Computed values

Within r²SCAN+D3(BJ), In2Al2Te5S (space group Cm) is found to have a bulk modulus of 26 GPa. The neutral As_i defect in tetragonal ordered In0.8Al0.2As0.8Sb0.2 (space group I-4m2) (30-atom host supercell) was studied in PBEsol, where its calculated gap between filled and empty levels equals 0.000 eV. tetragonal SrMgZnGe2(100) (space group I-4m2) (t_film = 8.8 Å) was studied in AM05, where its calculated band gap equals 0.0 eV. tetragonal MgLa2Al(110) (space group P4/mmm) (t_film = 8.0 Å) was studied in r2SCAN, where its surface energy equals 0.9 J/m². Within SevenNet-0 (machine-learned potential), trigonal BaIrPtO6 (space group P312) is found to have a lowest optical phonon at the zone centre (negative if imaginary) of 83.38 cm⁻¹. Within r²SCAN+SOC, tetragonal Ca2Ir4Ga3Sn (space group P-4m2) is found to have a density of states within about 0.4 eV of the Fermi level of 0.415 states/eV per atom. Within PBEsol, the (11-20) surface of MgIr2Zn6 (space group R-3m) (7.3 Å film) (remark: doubtful) is found to have a density of states within about 0.2 eV of the Fermi level of 0.346 states/eV per atom. Within r2SCAN, the Mn_Co defect in tetragonal ScCoAl5 (space group P4/mmm) (substitution level 1/4) is found to have a substitution energy of 1.4 eV. monoclinic AgAuAl2O4 (space group C2/m) was studied in AM05 (remark: doubtful: it includes the strain energy of another functional's geometry), where its energy of mixing from AgAlO2 and AuAlO2 in the P63/mmc structure equals -12.53 meV/atom. Within r2SCAN, hexagonal YbZnSn (space group P6_3mc) (remark: doubtful) is found to have a formation energy of -0.6 eV per atom. A (010) film of FeCoSi (ca. 7 Å thick, outermost cobalt exchanged for hafnium) was studied in r2SCAN (remark: doubtful), where its net magnetic moment equals 0.8 μB per atom. Within optB86b-vdW, orthorhombic TiSSe (space group Cmc2_1) is found to have a calculated band gap of 0.0 eV. hexagonal Co5Cu(11-20) (space group P-6m2) (t_film = 7.4 Å) was studied in HSE06 (remark: doubtful: it includes the strain energy of another functional's geometry), where its surface energy equals 1.5 J/m². Within HSE06, Rh substituting for Al in MnAl (space group Pm-3m) (1 in 16) (remark: doubtful) is found to have a net spin moment of the cell of 61.35 μB. Within PBEsol, Co substituting for Cu (9-fold site) in SrNi4Cu8 (space group I4/mmm) (6.25% Co) (remark: doubtful) is found to have a net spin moment of the cell of 2.109 μB. The neutral Vac_Ba defect in cubic BaIrP (space group P2_13) (pure-element reservoirs, 48-atom supercell) was studied in PET-OMat-S (machine-learned potential), where its formation energy equals 2.5 eV. Within PBEsol, Cu substituting for Ni in Ba3CaNi (space group R-3m) (1 in 7) is found to have a substitution energy of 0.1 eV. Within r2SCAN, tetragonal Zr2AsN(110) (space group P4/mmm) (t_film = 10.1 Å) is found to have a density of states within about 0.2 eV of the Fermi level of 0.433 states/eV per atom. tetragonal BaRu2BP(100) (space group I4mm) (t_film = 4.0 Å) was studied in TM (remark: doubtful), where its density of states within about 0.2 eV of the Fermi level equals 0.518 states/eV per atom. tetragonal HfPd5In4(110) (space group P4/mmm) (t_film = 7.0 Å) was studied in HSE06, where its calculated band gap equals 0.0 eV. Within r2SCAN, the neutral Vac_Y defect in rhombohedral YSc3Ni4 (space group R-3m) (32-atom host supercell) is found to have a density of states within about 0.4 eV of the Fermi level of 0.660 states/eV per atom. trigonal Sc6Ag5AuAl6 (space group P3) was studied in rMS-RPBEl (remark: doubtful: it includes the strain energy of another functional's geometry), where its formation energy equals -0.5 eV per atom. Within PBEsol, the Se_P defect in tetragonal LaCo2SiP (space group I4mm) (substitution level 1/5) is found to have a density of states within about 0.4 eV of the Fermi level of 0.698 states/eV per atom, a spin polarisation near the Fermi level of 10.24 %, a net spin moment of the cell of 6.019 μB and a largest spin moment on one atom of 0.667 μB. Within r2SCAN, Ni substituting for Al in LaGa6Al (space group P4/mmm) (1 in 4) (remark: doubtful) is found to have a substitution energy of -1.2 eV.